surface-hydroxylated m-ZrO2(001) (7.5 OH_br/nm²), surface Zr atom (bonded to 6 O, and to O of the adsorbate; 1.1 Å below the adsorbate-free surface's top heavy atom) beside reacted acetylacetone (enol) (split into C5H7O2 (on Zr) and H (on O)), coverage 0.93 per nm² by r2SCAN ΔSCF on r2SCAN+rVV10 geometries (remark: its lab check passed, but had no case like this; other products may be lower; less sure for a transition metal in a compound) => ΔBE(Zr 3d5/2) vs. the substrate peak 0.31 eV, initial-state contribution to the Zr 3d5/2 core-level shift relative to the substrate peak 0.20 eV, final-state (screening) contribution to the Zr 3d5/2 binding energy shift from the substrate line 0.11 eV